First-principles data

Calculations on an N atom (bonded to 2 C and Hf; one of 3 alike) of intact adsorbed Hf(NMe2)4 on NH2/NH-terminated a-Si3N4 (4.3 NH2 nm⁻², 4.3 NH nm⁻²) (coverage 0.86 × 10¹⁴ cm⁻²) with PBEsol ΔSCF on r2SCAN+rVV10 geometries (remark: not checked against measurements; one small patch, and a learned potential made the glass; the surface is metastable, as it has a lower form; a bond of the surface opens) yield a N 1s binding energy shift relative to N bonded to 2 C and one Hf in gas-phase TDMAH of -0.76 eV.